Calculated properties

r2SCAN+rVV10 predicts that the yttrium bismuth scandium oxide YBi2ScO8 [C2, #5] has a K0 of 145 GPa.
r2SCAN meta-GGA gives the barium scandium osmium germanide BaSc2OsGe [P4/nmm, #129] a K0 of 57 GPa.
r2SCAN meta-GGA predicts that TiRu4Ta3O16 [Pmm2] has a K0 of 251 GPa.
r2SCAN+rVV10 predicts that CsTi2ZnBi5 [Cmmm] has a K0 of 28 GPa.
DFT (PBEsol) gives the potassium beryllium tin selenide K2BeSnSe4 [I-42m, #121] a K0 of 26 GPa.
r2SCAN+rVV10 gives Cd7GdHg7LiSe8Te8 [P1, #1] a K0 of 41 GPa.
r2SCAN meta-GGA predicts that HfZr2WC4 [R-3m] has a K0 of 270 GPa.
r2SCAN+U gives PbV2O7 [P63/m] a K0 of 28 GPa.
r2SCAN meta-GGA gives the barium hafnium nitride BaHf6N9 [P2/m, #10] a K0 of 159 GPa.
r2SCAN+rVV10 predicts that the rubidium magnesium tin selenide Rb2MgSnSe4 [I-42m, #121] has a K0 of 25 GPa.
r2SCAN meta-GGA predicts that the yttrium germanide Y2Ge5 [Immm, #71] has a K0 of 80 GPa.
r2SCAN meta-GGA gives BeCs2Se2SiTe2 [C2, #5] a K0 of 13 GPa.
r2SCAN+rVV10 predicts that Al2Ga2Ge4Se3Te [R3m, #160] has a K0 of 36 GPa.
r2SCAN+rVV10 gives the indium gallium selenide InGa3Se5 [P1, #1] a K0 of 25 GPa.
DFT (PBEsol) predicts that the rubidium yttrium hafnium oxide RbY3Hf2O9 [P21/m, #11] has a K0 of 128 GPa.
r2SCAN meta-GGA gives GeO5V2 [Cmcm, #63] a K0 of 201 GPa.